We ran r2SCAN on tetragonal Sr5Si3 [No. 140] (remark: doubtful) and found that its density of states N(E) averaged over approximately EF ± 0.4 eV is 0.393 states/eV per atom.
When hexagonal Zr5CuSn3 [No. 193] (-2% [11-20] uniaxial strain) is calculated with PBEsol, the density of states N(E) averaged over approximately EF ± 0.4 eV is 0.748 states/eV per atom, the total energy per atom referenced to zero strain is 5.585 meV per atom and the uniaxial stress σ (positive in tension) is -4.185 GPa.
When orthorhombic Ta5WC6 [No. 65] (-1.5% [001] uniaxial strain) is calculated with LDA, the density of states N(E) averaged over approximately EF ± 0.4 eV is 0.346 states/eV per atom.
We ran PBEsol on orthorhombic SrLaCuO4 [No. 65] (under biaxial strain of -2.4% in the (001) plane, other dimensions fixed) and found that its density of states N(E) averaged over approximately EF ± 0.4 eV is 0.238 states/eV per atom and its total energy per atom referenced to zero strain is 17.66 meV per atom.
We ran WC on orthorhombic NbWO5 [No. 38] (remark: doubtful) and found that its density of states N(E) averaged over approximately EF ± 0.4 eV is 0.356 states/eV per atom.
We ran PBE on cubic KMnH3 [No. 221] (NSP calculation) (remark: doubtful) and found that its density of states N(E) averaged over approximately EF ± 0.4 eV is 1.129 states/eV per atom.
We ran LDA on Fe5Co6Pt [Pmmm] (+5.4% shear strain between [100] and [001]) and found that its density of states N(E) averaged over approximately EF ± 0.4 eV is 1.058 states/eV per atom, its spin polarization near the Fermi level is -36.21 %, its max. atomic spin moment ms is 2.582 μB, its total energy per atom referenced to zero strain is 14.04 meV per atom and its σ_shear is 7.587 GPa.
We ran PBEsol on tetragonal Co7PtPd6 [No. 123] (at 8 gigapascals) and found that its density of states N(E) averaged over approximately EF ± 0.4 eV is 1.185 states/eV per atom, its spin polarization near the Fermi level is -68.95 % and its max. atomic spin moment ms is 1.835 μB.
When tetragonal Tl2Pb2CuO6 [No. 139] (at 7.5 gigapascals) is calculated with PBE, the density of states N(E) averaged over approximately EF ± 0.4 eV is 0.124 states/eV per atom.
We ran r2SCAN on MgCu6O7 [C2/m] and found that its density of states N(E) averaged over approximately EF ± 0.4 eV is 0.568 states/eV per atom, its spin polarization near the Fermi level is -24.34 % and its max. atomic spin moment ms is 0.568 μB.
We ran SCAN on hexagonal copper monotelluride [No. 194] and found that its density of states N(E) averaged over approximately EF ± 0.4 eV is 0.315 states/eV per atom.
When rhombohedral LaFeS3 [No. 160] (at 4.5 gigapascals) is calculated with BLYP, the density of states N(E) averaged over approximately EF ± 0.4 eV is 0.644 states/eV per atom and the max. atomic spin moment ms is 2.122 μB.
When hexagonal La5Bi3 [No. 193] is calculated with PBE (remark: doubtful), the density of states N(E) averaged over approximately EF ± 0.4 eV is 1.081 states/eV per atom.
We ran WC on WRe3Se2Te6 [P3m1] and found that its density of states N(E) averaged over approximately EF ± 0.4 eV is 0.657 states/eV per atom and its spin polarization near the Fermi level is 7.27 %.
When orthorhombic Pb3HfNb2O9 [No. 65] is calculated with LAK, the density of states N(E) averaged over approximately EF ± 0.4 eV is 0.316 states/eV per atom.
When orthorhombic Hf2PtGa [No. 47] is calculated with LDA, the density of states N(E) averaged over approximately EF ± 0.4 eV is 0.838 states/eV per atom.
When monoclinic CoPtNi2Si4 [No. 11] (+1.6% isotropic strain within the (001) plane) is calculated with revTPSS, the density of states N(E) averaged over approximately EF ± 0.4 eV is 0.303 states/eV per atom.
When Nb6SiC2N3 [Amm2] is calculated with r2SCAN, the density of states N(E) averaged over approximately EF ± 0.4 eV is 0.487 states/eV per atom.
When MgCr4O8 [F-43m] (+1% biaxial strain in the (001) plane) is calculated with PBE, the density of states N(E) averaged over approximately EF ± 0.4 eV is 0.507 states/eV per atom, the spin polarization near the Fermi level is 99.95 %, the max. atomic spin moment ms is 2.087 μB, the total energy per atom referenced to zero strain is 1.262 meV per atom and the mean in-plane stress σ∥ (positive = tensile) is 1.835 GPa.
We ran PBE on rhombohedral NbZr3O8 [No. 166] (at 2.5 gigapascals) (remark: doubtful: the average over energy may be far from the value at the Fermi level itself, and can even change the other way) and found that its density of states N(E) averaged over approximately EF ± 0.4 eV is 0.318 states/eV per atom.
When monoclinic HfNbO4 [No. 12] is calculated with r2SCAN, the density of states N(E) averaged over approximately EF ± 0.4 eV is 0.132 states/eV per atom.
We ran PBE on orthorhombic Ti8CN3 [No. 21] and found that its density of states N(E) averaged over approximately EF ± 0.4 eV is 0.524 states/eV per atom.
When monoclinic Ti8Si5Ge3 [No. 6] (+1% [010] uniaxial strain) is calculated with PBE, the density of states N(E) averaged over approximately EF ± 0.4 eV is 0.720 states/eV per atom, the total energy per atom referenced to zero strain is 0.664 meV per atom and the uniaxial stress σ (positive in tension) is 1.395 GPa.
We ran PW91 on monoclinic Hf6CoNi3Si6 [No. 8] (under biaxial strain of +1.5% in the (001) plane, other dimensions fixed) and found that its density of states N(E) averaged over approximately EF ± 0.4 eV is 0.533 states/eV per atom.